Computed values

## Ga4 Pd1 Pt2 Sr1 (R-3m, No. 166)
r2SCAN meta-GGA results
Ga 4p orbital occupancy per atom: 2.2
occupied Ga 4p band center relative to the Fermi level: -3.73 eV

## In1 Pt6 Rh5 (Cmmm, No. 65)
r2SCAN meta-GGA results
In 5p orbital occupancy per atom: 2.2
occupied In 5p band center relative to the Fermi level: -4.47 eV

## Ba1 F8 Sb2 (C2/m, No. 12)
r2SCAN+rVV10 results
F 2p orbital occupancy per atom: 5.7
band center ε_2p − E_VBM of occupied F states: -3.43 eV

## CoRh2 (P-3m1)
r2SCAN meta-GGA results
Co 3d orbital occupancy per atom: 7.6
occupied Co 3d band center relative to the Fermi level: -2.96 eV
Rh 4d orbital occupancy per atom: 8.2
occupied Rh 4d band center relative to the Fermi level: -3.03 eV

## Ga4 Ge1 La3 (I4/mcm, No. 140)
r2SCAN meta-GGA results
Ga 4p orbital occupancy per atom: 2.1
occupied Ga 4p band center relative to the Fermi level: -2.19 eV
Ge 4s orbital occupancy per atom: 1.4
occupied Ge 4s band center relative to the Fermi level: -7.49 eV
Ge 4p orbital occupancy per atom: 2.8
occupied Ge 4p band center relative to the Fermi level: -1.30 eV

## C9H13Cl2N3O4PtS (P-1)
r2SCAN+rVV10 results
Cl 3p orbital occupancy per atom: 5.5
band center ε_3p − E_VBM of occupied Cl states: -2.26 eV

## CuNiSnO4 (Imma)
r2SCAN+U results
Sn 5p orbital occupancy per atom: 0.9
band center ε_5p − E_VBM of occupied Sn states: -4.94 eV
O 2p orbital occupancy per atom: 5.1
band center ε_2p − E_VBM of occupied O states: -3.46 eV

## Hf2 Ru1 Ti1 (P4/mmm, No. 123)
r2SCAN meta-GGA results
Hf 5d orbital occupancy per atom: 3.0
occupied Hf 5d band center relative to the Fermi level: -2.09 eV
Ti 3d orbital occupancy per atom: 2.9
occupied Ti 3d band center relative to the Fermi level: -1.07 eV
Ru 4d orbital occupancy per atom: 7.4
occupied Ru 4d band center relative to the Fermi level: -2.71 eV

## Al1 Zn3 (P4/mmm, No. 123)
r2SCAN meta-GGA results
Zn 3d orbital occupancy per atom: 10
occupied Zn 3d band center relative to the Fermi level: -7.89 eV
Al 3p orbital occupancy per atom: 2.8
occupied Al 3p band center relative to the Fermi level: -4.52 eV

## Li2 Ni1 Np1 O6 (P1, No. 1)
r2SCAN+U results
Ni 3d orbital occupancy per atom: 8.0
band center ε_3d − E_VBM of occupied Ni states: -3.50 eV
Np 6d orbital occupancy per atom: 1.8
band center ε_6d − E_VBM of occupied Np states: -3.90 eV
Np 5f orbital occupancy per atom: 3.5
band center ε_5f − E_VBM of occupied Np states: -2.41 eV

## In6 Mn6 Y1 (Imm2, No. 44)
r2SCAN meta-GGA results
Y 4d orbital occupancy per atom: 2.3
occupied Y 4d band center relative to the Fermi level: -2.28 eV
Mn 3d orbital occupancy per atom: 5.6
occupied Mn 3d band center relative to the Fermi level: -3.26 eV
In 5s orbital occupancy per atom: 1.3
occupied In 5s band center relative to the Fermi level: -5.81 eV

## In1 Pt6 Zn5 (Immm, No. 71)
r2SCAN meta-GGA results
Pt 5d orbital occupancy per atom: 9.3
occupied Pt 5d band center relative to the Fermi level: -3.48 eV
Zn 3d orbital occupancy per atom: 10
occupied Zn 3d band center relative to the Fermi level: -7.52 eV
In 5s orbital occupancy per atom: 1.2
occupied In 5s band center relative to the Fermi level: -7.08 eV

## As2 O8 Pb1 Sn1 (C2/m, No. 12)
r2SCAN meta-GGA results
O 2p orbital occupancy per atom: 5.0
band center ε_2p − E_VBM of occupied O states: -2.35 eV

## LaRhAl11 (C2/m)
r2SCAN meta-GGA results
Al 3p orbital occupancy per atom: 2.1
occupied Al 3p band center relative to the Fermi level: -4.27 eV

## Au4 Ga1 La2 Zn3 (P-4m2, No. 115)
r2SCAN meta-GGA results
Zn 3d orbital occupancy per atom: 10
occupied Zn 3d band center relative to the Fermi level: -7.51 eV
Ga 4s orbital occupancy per atom: 1.4
occupied Ga 4s band center relative to the Fermi level: -6.43 eV
Ga 4p orbital occupancy per atom: 2.7
occupied Ga 4p band center relative to the Fermi level: -2.83 eV

## Pt3 Sc2 Ti1 (Immm, No. 71)
r2SCAN meta-GGA results
Sc 3d orbital occupancy per atom: 1.8
occupied Sc 3d band center relative to the Fermi level: -2.44 eV
Ti 3d orbital occupancy per atom: 2.8
occupied Ti 3d band center relative to the Fermi level: -2.86 eV
Pt 5d orbital occupancy per atom: 9.0
occupied Pt 5d band center relative to the Fermi level: -3.86 eV

## Cs2 Po1 Se2 Sn1 (C2/m, No. 12)
r2SCAN+rVV10 results
Cs 5p orbital occupancy per atom: 6.0
band center ε_5p − E_VBM of occupied Cs states: -8.28 eV
Sn 5s orbital occupancy per atom: 1.3
band center ε_5s − E_VBM of occupied Sn states: -7.62 eV
Sn 5p orbital occupancy per atom: 2.1
Po 6p orbital occupancy per atom: 4.7

## Np1 O6 Os1 Pb1 (P-31c, No. 163)
r2SCAN+U results
Np 5f orbital occupancy per atom: 3.6
band center ε_5f − E_VBM of occupied Np states: -1.77 eV
Os 5d orbital occupancy per atom: 5.2
band center ε_5d − E_VBM of occupied Os states: -4.41 eV
O 2p orbital occupancy per atom: 4.7
band center ε_2p − E_VBM of occupied O states: -3.73 eV

## Sc6As2P3S (C2/m)
r2SCAN meta-GGA results
Sc 3d orbital occupancy per atom: 1.8
occupied Sc 3d band center relative to the Fermi level: -3.14 eV
As 4s orbital occupancy per atom: 1.6
occupied As 4s band center relative to the Fermi level: -11.08 eV
As 4p orbital occupancy per atom: 4.1
occupied As 4p band center relative to the Fermi level: -2.94 eV

## C16H20MnN8O6 (P-1, No. 2)
r2SCAN+rVV10 results
Mn 3d orbital occupancy per atom: 5.2
band center ε_3d − E_VBM of occupied Mn states: -1.94 eV
C 2p orbital occupancy per atom: 2.5
band center ε_2p − E_VBM of occupied C states: -6.80 eV
O 2p orbital occupancy per atom: 4.8
band center ε_2p − E_VBM of occupied O states: -5.16 eV

## Ag2 Cl8 Cs3 Mn1 (P-3m1, No. 164)
r2SCAN+U+rVV10 results
Cs 5p orbital occupancy per atom: 6.0
occupied Cs 5p band center relative to the Fermi level: -6.97 eV
Ag 4d orbital occupancy per atom: 9.8
occupied Ag 4d band center relative to the Fermi level: -2.44 eV
Mn 3d orbital occupancy per atom: 5.1
occupied Mn 3d band center relative to the Fermi level: -3.81 eV

## Ni1 Sc1 Sn2 (Cmcm, No. 63)
r2SCAN meta-GGA results
Sn 5p orbital occupancy per atom: 2.9
occupied Sn 5p band center relative to the Fermi level: -3.77 eV

## Ag1 F4 Fe1 (Cmcm, No. 63)
r2SCAN+U results
Ag 4d orbital occupancy per atom: 10
band center ε_4d − E_VBM of occupied Ag states: -0.67 eV
Fe 3d orbital occupancy per atom: 5.5
band center ε_3d − E_VBM of occupied Fe states: -6.82 eV
F 2p orbital occupancy per atom: 5.7
band center ε_2p − E_VBM of occupied F states: -4.17 eV

## As2 Ge1 Te4 (Pnma, No. 62)
r2SCAN+rVV10 results
Ge 4s orbital occupancy per atom: 1.9
band center ε_4s − E_VBM of occupied Ge states: -7.19 eV
Ge 4p orbital occupancy per atom: 2.2
band center ε_4p − E_VBM of occupied Ge states: -3.49 eV
As 4s orbital occupancy per atom: 1.9
band center ε_4s − E_VBM of occupied As states: -10.69 eV

## Cl6 Fr2 K1 Y1 (Fm-3m, No. 225)
r2SCAN+rVV10 results
K 3p orbital occupancy per atom: 6.0
band center ε_3p − E_VBM of occupied K states: -10.65 eV
Y 4d orbital occupancy per atom: 1.7
Cl 3p orbital occupancy per atom: 5.6
band center ε_3p − E_VBM of occupied Cl states: -0.85 eV

## Th(AsO4)Br (C2/m)
r2SCAN meta-GGA results
As 4p orbital occupancy per atom: 1.1
band center ε_4p − E_VBM of occupied As states: -6.04 eV
O 2p orbital occupancy per atom: 4.8
band center ε_2p − E_VBM of occupied O states: -3.66 eV
Br 4p orbital occupancy per atom: 5.4
band center ε_4p − E_VBM of occupied Br states: -1.34 eV

## Ba6 In3 Zn1 (P21/m, No. 11)
r2SCAN meta-GGA results
In 5p orbital occupancy per atom: 3.0
occupied In 5p band center relative to the Fermi level: -1.04 eV

## La2Ru5Si4 (Fmmm)
r2SCAN meta-GGA results
Si 3p orbital occupancy per atom: 2.6
occupied Si 3p band center relative to the Fermi level: -3.70 eV

## Na1 Rb2 Te4 U1 (P2/m, No. 10)
r2SCAN+rVV10 results
Rb 4p orbital occupancy per atom: 6.0
band center ε_4p − E_VBM of occupied Rb states: -11.08 eV
U 6d orbital occupancy per atom: 2.6
U 5f orbital occupancy per atom: 2.9
band center ε_5f − E_VBM of occupied U states: -0.79 eV
Te 5s orbital occupancy per atom: 1.7

## Ni1 Sb4 Y2 (P-4m2, No. 115)
r2SCAN+rVV10 results
Sb 5p orbital occupancy per atom: 3.5
occupied Sb 5p band center relative to the Fermi level: -2.90 eV

## Al6 Ga2 Mn1 (P-62m, No. 189)
r2SCAN meta-GGA results
Al 3p orbital occupancy per atom: 2.0
occupied Al 3p band center relative to the Fermi level: -4.62 eV

## argentic fluoride (AgF2) (Cmce, No. 64)
r2SCAN meta-GGA results
Ag 4d orbital occupancy per atom: 9.3
band center ε_4d − E_VBM of occupied Ag states: -2.49 eV
F 2p orbital occupancy per atom: 5.6
band center ε_2p − E_VBM of occupied F states: -3.45 eV